Simulation summary

As2 O1 Ti6 (space group C2/m) by r²SCAN => mean As–neighbor distance (8 nearest neighbors) 2.599 Å
As1 Li9 Sb2 (space group Immm) by r²SCAN => mean As–neighbor distance (8 nearest neighbors) 2.651 Å
As1 Bi1 Ni4 Sb2 Zr3 (space group I222) by HSE06 => mean As–neighbor distance (8 nearest neighbors) 2.746 Å